PBE+D3(BJ) predicts that ordered WSe1.25Te0.75 (P3m1) has a lattice constant a of 3.354 angstrom and a unit-cell parameter c of 26.28 angstrom.
LDA gives a (111)-oriented surface of cubic barium chloride (Fm-3m) (thickness t = 12.5 Å) an electron affinity of 1.97 eV.
GGA-PBE predicts that C4KY (C2/m) has a lattice constant a of 8.329 angstrom, a b-axis length of 3.862 angstrom and a unit-cell parameter c of 7.622 angstrom.
GGA-PBEsol predicts that a (100) slab of CuNi (~8 Å thick ({111} of the parent cubic lattice), outermost Cu replaced by Fe) has a work function φ of 5.12 eV.
LAK predicts that Pb substituting for Li (6-fold site) in Li3N (P6/mmm) (1 in 24) (remark: doubtful: it includes the strain energy of another functional's geometry) has a substitution energy of 3.15 eV.
GGA-PBE gives CMoSiW (P31m) (remark: doubtful: it includes the strain energy of another functional's geometry) a heat of formation of -0.06 eV/atom.
PET-MAD-S 1.6 (machine-learned potential) gives As substituting for Ge (next to 1 Ge and 3 Sn) in SnGe3 (R3m) (1 in 21) a substitution energy of -0.05 eV.
PET-OMat-S (machine-learned potential) predicts that Mn_Ge (site 4 of 4) in ordered Si0.125Ge0.875 (Cmm2) (-1% biaxial strain in the (110) plane, 1/28 doping) has a substitution energy of 1.67 eV.